Computed values

Zn3S2Te (P63mc), (10-10) surface, 10.3 Å film | r2SCAN+D3(BJ)+SOC (remark: doubtful: it includes the strain energy of another functional's geometry) | surface energy per unit area 0.72 J m⁻²